Simulation summary

[AM05] NbTa (P4/mmm), on the lattice of HfTa: density of states within about 0.2 eV of the Fermi level = 1.408 states/eV per atom, mean Fermi velocity = 4.612 10⁵ m/s
[r2SCAN] Zr4Al2SbP (Pm), +1.5% biaxial strain in the (001) plane: density of states within about 0.2 eV of the Fermi level = 0.292 states/eV per atom
[SCAN] cubic PdNi2Sn (Fm-3m): density of states within about 0.2 eV of the Fermi level = 0.560 states/eV per atom, mean Fermi velocity = 6.036 10⁵ m/s
[RPBE] BaSi2 (P6/mmm): density of states within about 0.2 eV of the Fermi level = 0.655 states/eV per atom
[LDA] trigonal GeSi4C4Sn (P3m1), biaxial ε_∥ = -0.8%, (11-20) plane: density of states within about 0.2 eV of the Fermi level = 0.137 states/eV per atom
[WC] cubic manganese metal (Mn) (Im-3m), under 6 GPa: density of states within about 0.2 eV of the Fermi level = 1.931 states/eV per atom, spin polarisation near the Fermi level = 31.96 %
[PBEsol] hexagonal ZrNi2Sb (P63/mmc): density of states within about 0.2 eV of the Fermi level = 0.740 states/eV per atom
[PBEsol] cubic LiCoSc2 (Fm-3m): density of states within about 0.2 eV of the Fermi level = 0.653 states/eV per atom, mean Fermi velocity = 3.802 10⁵ m/s, shear modulus (Hill average) = 27.93 GPa, Young's modulus (Hill average) = 75.22 GPa, elastic constant C11 = 142.3 GPa, elastic constant C12 = 51.22 GPa